Simulation summary

According to r2SCAN+rVV10, the band of the antisymmetric deformation of GeH3 bonded to Si (4 modes per cell) at the reacting site after the step Ge2H6(g) → GeH3* + GeH3* (at the two atoms of one dimer (bare Si and bare Si)) on otherwise H-covered Si(001)-2×1 (2.4 nm² cell) (remark: not checked against measurements; the product may have lower forms) has an IR band intensity per simulation cell (electric field along the surface normal) of 3.3 km/mol.
At the rev-vdW-DF2 level, the band of the antisymmetric deformation of CH3 bonded to O (4 modes per cell) at the reacting site after the step O-Hf(OMe)3* + H2S → O-Hf(OMe)2(SH)* + MeOH (earlier: Hf(OMe)4 monomer binds at O-H and loses OMe as MeOH) on α-cristobalite SiO2(101) with 4.9 single silanols per nm² (1.6 nm² cell) (remark: not checked against measurements; the product may have lower forms) shows an IR band intensity per simulation cell (electric field along the surface normal) of 9.3 km/mol.